Computed values

DFT-r2SCAN gives Y2AgGa2 (space group P4/mbm, tetragonal) a plasma frequency ωp of 3.61 eV, a root-mean-square Fermi velocity of 4.10 ×10⁵ m/s, a ρ·λ of 16.4 ×10⁻¹⁶ Ω m², a lowest Drude plasma frequency of 3.52 eV, a maximum Drude plasma frequency of 3.79 eV and a ρ0λ along the best axis of 13.8 ×10⁻¹⁶ Ω m².
DFT-r2SCAN predicts that Pd2GaBi (space group Pmmn, orthorhombic) has a plasma frequency ωp of 5.79 eV, a root-mean-square Fermi velocity of 8.18 ×10⁵ m/s, a ρ·λ of 12.4 ×10⁻¹⁶ Ω m², a lowest Drude plasma frequency of 4.99 eV, a maximum Drude plasma frequency of 6.46 eV and a ρ0λ along the best axis of 9.97 ×10⁻¹⁶ Ω m².